Sc2InAlN4 in R-3m by DD-r2SCANH -> calculated band gap 2.60 eV
Ga3Al2P2Sb3 in R3m, on the lattice of Ga3Al2As2Sb3 by GGA-PBEsol -> lowest ω_opt(Γ) (< 0 if imaginary) 35.95 1/cm